Computed values

LiBa$_3$TaO$_6$ (space group R$\bar{3}$c, no. 167) by r2SCAN -> Li-site V$_{zz}$ -0.10 ×10²¹ V/m², Li quadrupolar asymmetry parameter η$_Q$ 0.00, Li quadrupolar coupling magnitude 0.096 MHz, highest Li NQR frequency 0.048 MHz, Ba-site V$_{zz}$ 11.0 ×10²¹ V/m², Ba quadrupolar asymmetry parameter η$_Q$ 0.88
PbBiSbO$_6$ (space group P$\bar{3}$1c, no. 163) by r2SCAN -> calculated smallest direct gap including spin–orbit coupling (SOC) 2.06 eV
CuAu$_3$ZnGa (space group P2$_1$/m, no. 11) by r2SCAN -> DOS at E$_F$ 0.24 per eV per atom
Y5RuCu4 (space group P4/mmm) by r2SCAN -> reflectivity for light of wavelength 450 nm 39 %, reflectivity for light of wavelength 550 nm 46 %, reflectivity for light of wavelength 633 nm 51 %, reflectivity for light of wavelength 650 nm 51 %
Na2CaZn2S4 (space group C2/m) by r2SCAN -> VB1–VB2 splitting 0.13 eV
ScPdIn2 (space group I4/mmm) by r2SCAN -> Pd quadrupolar coupling magnitude 31.6 MHz, highest Pd NQR frequency 9.47 MHz
PdPt3Al4 (space group R3) by r2SCAN -> Pd-site V$_{zz}$ 1.41 ×10²¹ V/m², Pd quadrupolar asymmetry parameter η$_Q$ 0.00, Pd quadrupolar coupling magnitude 22.4 MHz, highest Pd NQR frequency 6.73 MHz
C$_3$N (space group Cmmm, no. 65) by r2SCAN+rVV10 -> distance between nearest nitrogen atoms 1.09 Å, distance between nearest carbon atoms 1.42 Å
Sr2EuCu2NbO8 (space group I4/mcm) by HSE06 -> calculated energy gap 2.60 eV
Fe$_2$Ni$_5$Rh$_4$ (space group C2/m, no. 12) by r2SCAN -> Fe local moment 3.23 μB
Rb3Tl3PuBr8 (space group R-3m) by r2SCAN+U -> NN Pu–Br separation 3.04 Å, NN Tl–Br separation 3.36 Å, NN Rb–Br separation 3.42 Å
Cs$_2$VSeS$_2$ (space group C2/m, no. 12) by r2SCAN+rVV10 shifted to the HSE06 gap -> n$_b$(589 nm) 2.03, principal refractive index at 589 nm (3° from a) 2.29, principal refractive index at 589 nm (axis nearly normal to the ab plane) 2.50
Bi(AsF$_6$)F$_2$ (space group P2$_1$/m, no. 11) by r2SCAN+rVV10 shifted to the HSE06 gap -> n (λ = 589 nm, E at 20° to c) 1.59, principal refractive index at 589 nm (39° from a) 1.60, n$_b$(589 nm) 1.62
ZrPdPt (space group Cmcm, no. 63) by r2SCAN -> calculated energy gap 0.00 eV
Sc8Ge3SiTe4 (space group R-3m) by r2SCAN -> C11 129 GPa, C12 40.0 GPa, C13 47.2 GPa, C33 120 GPa, C44 54.6 GPa, C14 -14.8 GPa
Cu$_2$MnTi$_3$S$_8$ (space group R$\bar{3}$m, no. 166) by r2SCAN -> NN Cu–S separation 2.25 Å, NN Ti–S separation 2.43 Å, NN Mn–S separation 2.47 Å
LaY$_2$AlN (space group P4/mmm, no. 123) by r2SCAN -> C11 165 GPa, C12 52.9 GPa, C13 35.7 GPa, C33 173 GPa, C44 48.8 GPa, C66 73.3 GPa
Y2C2Te (space group C2/c) by r2SCAN -> bulk modulus 78 GPa
Y$_3$RhIr$_2$Ga$_2$Sn (space group Amm2, no. 38) by r2SCAN -> Rh-site V$_{zz}$ 5.09 ×10²¹ V/m², Rh quadrupolar asymmetry parameter η$_Q$ 0.84, Ga-site V$_{zz}$ 1.82 ×10²¹ V/m², Ga quadrupolar asymmetry parameter η$_Q$ 0.39, Ga quadrupolar coupling magnitude 7.53 MHz, highest Ga NQR frequency 3.86 MHz
CaCrMnP$_2$ (space group I$\bar{4}$m2, no. 119) by r2SCAN (remark: metallic, and in good metals electrons carry most of the heat) -> bulk modulus divided by modulus of rigidity 1.77, longitudinal sound velocity 5.07 km/s, S-wave velocity V$_S$ 2.88 km/s, mean sound velocity v$_m$ 3.20 km/s, Θ$_D$ 366 K, minimum lattice contribution to the thermal conductivity 0.89 W/m·K
GaP$_3$O$_9$ (space group P2$_1$/c, no. 14) by r2SCAN -> bulk modulus 57 GPa
AgRhS$_2$ (space group P3m1, no. 156) by r2SCAN -> E$_{hull}$ 60 meV atom⁻¹, cohesive energy per atom 3.96 eV per atom, density ρ 6.29 g cm⁻³
Rh$_2$InGe (space group Pmmn, no. 59) by r2SCAN -> absorption cross section per unit volume of a small sphere in water from 400 to 700 nm 18 μm²/μm³, absorption cross section per unit volume of a small sphere in water from 700 to 1350 nm 5.9 μm²/μm³
Ta$_4$SiC$_2$P (space group P$\bar{6}$m2, no. 187) by r2SCAN -> orbital-resolved DOS at E$_F$ for Ta 5d (eV⁻¹ per Ta atom) 0.40, orbital-resolved DOS at E$_F$ for Si 3p (eV⁻¹ per Si atom) 0.11, orbital-resolved DOS at E$_F$ for C 2p (eV⁻¹ per C atom) 0.063, orbital-resolved DOS at E$_F$ for P 3p (eV⁻¹ per P atom) 0.074
RbAsF$_6$ (space group R$\bar{3}$, no. 148) by r2SCAN -> mean net atomic charge of Rb from Bader analysis 0.95 e, mean net atomic charge of As from Bader analysis 3.27 e, mean net atomic charge of F from Bader analysis -0.70 e
RbNaAgF$_6$ (space group C2, no. 5) by HSE06 -> size of the largest magnetic moment inside any silver atomic sphere 0.38 μB, size of the largest magnetic moment inside any fluorine atomic sphere 0.24 μB
TiPt$_9$Al$_2$ (space group P4/mmm, no. 123) by r2SCAN -> Ti-site V$_{zz}$ 0.29 ×10²¹ V/m², Ti quadrupolar asymmetry parameter η$_Q$ 0.00, Ti quadrupolar coupling magnitude 1.75 MHz, highest Ti NQR frequency 0.376 MHz, Al-site V$_{zz}$ 0.07 ×10²¹ V/m², Al quadrupolar asymmetry parameter η$_Q$ 0.00
KAgC$_2$ (space group P4/mmm, no. 123) by HSE06 -> calculated direct gap E$_g$^dir 3.58 eV, calculated E$_g$ (with SOC) 3.31 eV
CaY2Ag2Al7 (space group R-3m) by r2SCAN -> CIELAB lightness L* 82, a* -1, colour coordinate b* 2, metric chroma C*$_{ab}$ 2
Ni$_7$Au (space group Fm$\bar{3}$m, no. 225) by r2SCAN -> slope of ln(magnetic moment) vs. ln(volume) 1.32, B 193 GPa
TcAl12 (space group Im-3) by r2SCAN -> volume per atom 16.1 Å³/atom
Y$_3$Mg$_2$Au$_3$Cd (space group Amm2, no. 38) by r2SCAN -> DOS at E$_F$ 0.67 per eV per atom